r²SCAN predicts that HoLi<sub>2</sub>Sb [No. 225] (remark: 4f moments left out) has a total magnetic moment per atom of 0.00 μ_B/atom.

r²SCAN gives NdTc2Si2 [I4/mmm] (remark: 4f moments left out; the magnetic order is undecided) a largest atomic magnetic moment of 0.52 Bohr magnetons, a μ_0M_s of 0.16 T, a Fermi-level spin polarization magnitude of 7 % and an energy of the lowest non-ferromagnetic order relative to the ferromagnetic state of 4.5 meV per magnetic atom.

HSE06 predicts that B5PS4 [P3m1] has a calculated band gap E<sub>g</sub> of 2.14 eV.

r2SCAN+rVV10 predicts that NiBaC<sub>2</sub> [No. 187] has a V/N of 25.2 A^3/atom.

an optimally tuned hybrid with spin-orbit coupling predicts that CuLu<sub>2</sub>PS<sub>2</sub> [No. 160] has a calculated band gap E<sub>g</sub> of 1.08 eV.

r²SCAN gives Co<sub>2</sub>Li<sub>11</sub>N<sub>7</sub> [No. 1] an energy of the lowest non-ferromagnetic order relative to the ferromagnetic state of -17 meV per magnetic atom.

r²SCAN gives Cu<sub>2</sub>MgP<sub>2</sub>O<sub>8</sub> [No. 1] a total magnetic moment per atom of 0.00 μ_B/atom.

HSEsol predicts that YKTe<sub>2</sub> [No. 166] has a total magnetic moment per atom of 0.00 μ_B/atom.

HSE06 predicts that HfLi<sub>2</sub>TeO<sub>6</sub> [No. 146] has a calculated minimum vertical gap between the valence and conduction bands of 5.63 eV.

HSE06 predicts that Li<sub>3</sub>As [No. 225] has an enthalpy of formation of -0.78 eV atom⁻¹. Experimentally, Li3As (P63/mmc) has a formation enthalpy of -0.881 eV/atom.

r²SCAN predicts that Pb<sub>2</sub>BaF<sub>6</sub> [No. 99] has an enthalpy of formation of -3.05 eV atom⁻¹.

HSE06 gives BiAuBa<sub>3</sub>I<sub>2</sub> [No. 123] a V/N of 49.4 A^3/atom.